Formula	System	Method	Remark	Transition level below conduction band (+1/-1) [eV]
F_O in a-InGaZnO4	oxygen position formerly bound to gallium (1.82 Å), zinc (2.01 Å) and indium (2.11 Å)	HSE06 (relaxed in HSE06)	a learned potential made the glass; not checked against measurements; one site in one model; the ion has left its site, so it's more like an interstitial near a neutral vacancy	-0.31